Task: estimate the r2SCAN, of the electrons alone, at long wavelengths result for LiTbCr2O8 in P-4n2, tetragonal.
Answer: index of refraction (n) 1.840 and birefringence 0.044